Simulation summary

Q: What does PBEsol give for BaS [P63/mmc, No. 194] (under uniaxial strain of +2.4% in the [1-100] direction)?
A: The lowest optical phonon at the zone centre (negative if imaginary) is 46.09 cm⁻¹.

Q: What does PBEsol give for ordered PbS0.5Se0.5 [P4/nmm, No. 129] (under uniaxial strain of -0.8% in the [001] direction)?
A: The uniaxial stress, positive in tension is -1.209 GPa.